Ni6TaZr (space group P-6m2, no. 187)
functional: DFT (r2SCAN)
⟨ε2^inter⟩ (800–2500 nm): 29

pyrite-type O2Os
functional: DFT (r2SCAN)
⟨ε2^inter⟩ (800–2500 nm): 46

Ni6RhZn (space group P4/mmm)
functional: DFT (r2SCAN)
⟨ε2^inter⟩ (800–2500 nm): 55

PdPt8Y3 (space group R3m, no. 160)
functional: DFT (r2SCAN)
⟨ε2^inter⟩ (800–2500 nm): 43

AgAu2Mg (space group Pmmn, no. 59)
functional: DFT (r2SCAN)
⟨ε2^inter⟩ (800–2500 nm): 40

Ba2BiNRh (space group P4/mmm, no. 123)
functional: r2SCAN+rVV10
⟨ε2^inter⟩ (800–2500 nm): 12

Hf2SiAs3 (space group P-4m2)
functional: DFT (r2SCAN)
⟨ε2^inter⟩ (800–2500 nm): 25

Al6HfW (space group P4/mmm, no. 123)
functional: DFT (r2SCAN)
⟨ε2^inter⟩ (800–2500 nm): 20

InRu6Ta5 (space group P2/m, no. 10)
functional: DFT (r2SCAN)
⟨ε2^inter⟩ (800–2500 nm): 34

Ge2PtY (space group Cmcm, no. 63)
functional: DFT (r2SCAN)
⟨ε2^inter⟩ (800–2500 nm): 36

Sc2Mg2PdPt2Zn (space group P-4m2)
functional: DFT (r2SCAN)
⟨ε2^inter⟩ (800–2500 nm): 36

IrRu3Ti4 (space group Pmmm, no. 47)
functional: DFT (r2SCAN)
⟨ε2^inter⟩ (800–2500 nm): 25

CSi3Sm5 (space group P63/mcm, no. 193)
functional: DFT (r2SCAN)
⟨ε2^inter⟩ (800–2500 nm): 22

Au5CaZn2 (space group Immm, no. 71)
functional: DFT (r2SCAN)
⟨ε2^inter⟩ (800–2500 nm): 46

InNTiZr2 (space group P4/mmm, no. 123)
functional: DFT (r2SCAN)
⟨ε2^inter⟩ (800–2500 nm): 33

CGeHfZr (space group P-6m2, no. 187)
functional: DFT (r2SCAN)
⟨ε2^inter⟩ (800–2500 nm): 22

Al16Ir3Sc4 (space group P4/mmm, no. 123)
functional: DFT (r2SCAN)
⟨ε2^inter⟩ (800–2500 nm): 32

FeRuSi2 (space group Pmma)
functional: DFT (r2SCAN)
⟨ε2^inter⟩ (800–2500 nm): 20

PbPd6Th (space group P4/mmm, no. 123)
functional: DFT (r2SCAN)
⟨ε2^inter⟩ (800–2500 nm): 25

Ba2Pt2Zn (space group Immm, no. 71)
functional: DFT (r2SCAN)
⟨ε2^inter⟩ (800–2500 nm): 19

Cu2Ni4Sc (space group I4/mmm, no. 139)
functional: DFT (r2SCAN)
⟨ε2^inter⟩ (800–2500 nm): 53

FeRh7 (space group Fm-3m)
functional: DFT (r2SCAN)
⟨ε2^inter⟩ (800–2500 nm): 86

Pd2Pt5Zr (space group I4/mmm, no. 139)
functional: DFT (r2SCAN)
⟨ε2^inter⟩ (800–2500 nm): 59

CuMg2Si (space group Amm2, no. 38)
functional: DFT (r2SCAN)
⟨ε2^inter⟩ (800–2500 nm): 18

Ga9HfZr2 (space group P4/mmm, no. 123)
functional: DFT (r2SCAN)
⟨ε2^inter⟩ (800–2500 nm): 37

RuIrGa2 (space group P4/mmm)
functional: DFT (r2SCAN)
⟨ε2^inter⟩ (800–2500 nm): 13

AlZnZr (space group P63/mmc, no. 194)
functional: DFT (r2SCAN)
⟨ε2^inter⟩ (800–2500 nm): 20

Al4Pd2Zr3 (space group C2/m, no. 12)
functional: DFT (r2SCAN)
⟨ε2^inter⟩ (800–2500 nm): 33

NSc2 (space group P63mc, no. 186)
functional: DFT (r2SCAN)
⟨ε2^inter⟩ (800–2500 nm): 25

BaPd3Si (space group Imma, no. 74)
functional: DFT (r2SCAN)
⟨ε2^inter⟩ (800–2500 nm): 18

Al2Pd8Sb (space group Imm2, no. 44)
functional: DFT (r2SCAN)
⟨ε2^inter⟩ (800–2500 nm): 32

HfMn2Ti6 (space group C2/m, no. 12)
functional: DFT (r2SCAN)
⟨ε2^inter⟩ (800–2500 nm): 36